First-principles data

r²SCAN gives Te substituting for S (next to 6 Mg) in MgPbSSe (P-6m2) (1 in 8) a ΔE_sub of 1.06 eV. PET-OMAD-S (machine-learned potential) gives Al-site Pb in SrScPd2Al (I-4m2, No. 119) (1 in 5) a ΔE_sub of 0.47 eV. r2SCAN-L predicts that Ir-site Au in IrGe4 (P3_121, No. 152) (1 in 6) (remark: doubtful: it includes the strain energy of another functional's geometry) has a ΔE_sub of 1.82 eV. r²SCAN predicts that Bi substituting for Si in ZnTiSiO5 (Cc) (1 in 4) has a ΔE_sub of 7.73 eV. HSE06 predicts that Sn substituting for Hf in HfZr3N2 (Cmmm) (1 in 4) has a ΔE_sub of 3.11 eV. PBEsol gives Zn-site Hg (site 1 of 3) in ordered Mg0.25Zn0.75S (Cm, No. 8) (1 in 12) a ΔE_sub of 1.33 eV. r2SCAN+D3(BJ) predicts that Mo-site In in TaWMo2Se8 (Imm2, No. 44) (1 in 4) has a ΔE_sub of 4.20 eV. PET-OMat-S (machine-learned potential) gives Mg-site Cd in CaMgScIn (F-43m, No. 216) (1 in 8) a ΔE_sub of -0.47 eV. r²SCAN predicts that vanadium-site Ta in Mg2VRh5B2 (P4/mbm, No. 127) (1 in 4) has a ΔE_sub of -0.18 eV. HSE06 predicts that Bi-site Te in rhombohedral Ba2BiTaO6 (1 in 4) has a ΔE_sub of 2.01 eV. LDA predicts that Al-site Ge (next to 6 Al and 6 V) in V2Al3 (P4/m, No. 83) (1 in 18) (remark: doubtful: it includes the strain energy of another functional's geometry) has a ΔE_sub of 0.15 eV. HSE06 predicts that Zn-site Au (site 2 of 3) in BaZn5 (Cmcm, No. 63) (1 in 20) (remark: doubtful: it includes the strain energy of another functional's geometry) has a ΔE_sub of -0.57 eV. AM05 gives Zn-site In (3-fold site) in MgZn2WO6 (R3, No. 146) (1 in 8) (remark: doubtful: it includes the strain energy of another functional's geometry) a ΔE_sub of 1.20 eV. r²SCAN gives Al substituting for Hg in HgZn4SeTe4 (R3m) (1 in 4) a ΔE_sub of -0.06 eV. SevenNet-l3i5 (machine-learned potential) gives B-site Se in WB (C2/c, No. 15) (1 in 14) a ΔE_sub of 3.77 eV. LDA gives Cl substituting for S (site 4 of 7) in Hf3TaS7Se (P3m1) (1 in 28) (remark: doubtful: it includes the strain energy of another functional's geometry) a ΔE_sub of -0.62 eV. PBEsol gives Au substituting for Al in AgAlO2 (P63/mmc) (1 in 8) a ΔE_sub of 9.57 eV. PBEsol predicts that Sr substituting for Ba (5-fold site) in Ba5Al5Si (P-6m2) (1 in 15) has a ΔE_sub of -0.05 eV. r²SCAN gives S-site As (next to 3 Cd and 1 Mg) in MgCdSSe (P3m1, No. 156) (1 in 8) a ΔE_sub of 2.76 eV. PET-OMat-S (machine-learned potential) gives W-site Bi in NbW2MoS8 (Imm2, No. 44) (1 in 4) (remark: doubtful: it includes the strain energy of another functional's geometry) a ΔE_sub of 5.57 eV. optPBE-vdW gives vanadium-site Zn (site 1 of 3) in V5S8 (C2/m, No. 12) (1 in 10) (remark: doubtful: it includes the strain energy of another functional's geometry) a ΔE_sub of 1.60 eV. LDA predicts that Sb substituting for Ni in Ni2B (I4/mcm) (1 in 16) (remark: doubtful: it includes the strain energy of another functional's geometry) has a ΔE_sub of 3.08 eV. r2SCAN+SOC gives Te-site Cl (site 1 of 3) in Zr5Te6 (P-3m1, No. 164) (1 in 18) (remark: doubtful: it includes the strain energy of another functional's geometry) a ΔE_sub of -0.20 eV. HSE06 predicts that Ti-site Zr (site 2 of 2) in Ti2MoAl5 (P4/mmm, No. 123) (1 in 8) has a ΔE_sub of 0.26 eV. HSE06 gives Sb-site As in RaCdSbF (P4/nmm, No. 129) (1 in 8) a ΔE_sub of -0.11 eV. PBEsol gives Ge-site Si in hexagonal MnCoGe (1 in 12) a ΔE_sub of -0.70 eV. LDA gives B-site F in W2B (I4/mcm, No. 140) (1 in 8) (remark: doubtful: it includes the strain energy of another functional's geometry) a ΔE_sub of 2.97 eV. PET-OMat-S (machine-learned potential) gives Ga-site Sn (12-fold site) in ScPt2Ga7 (Fmmm, No. 69) (1 in 21) a ΔE_sub of 0.35 eV. HSE06 predicts that Nb-site Ti in HfNbCS (P-6m2, No. 187) (1 in 8) has a ΔE_sub of -0.87 eV. HSE06 gives Sb-site Sn in InGa3P3Sb (Pmm2, No. 25) (1 in 4) a ΔE_sub of 0.66 eV. PBEsol gives Hg substituting for Ga in InGa2AlP4 (P-42m) (1 in 8) (remark: doubtful) a ΔE_sub of 1.69 eV. N12 gives La-site Ba in LaNi2O4 (C2/c, No. 15) (1 in 4) (remark: doubtful: it includes the strain energy of another functional's geometry) a ΔE_sub of 3.41 eV.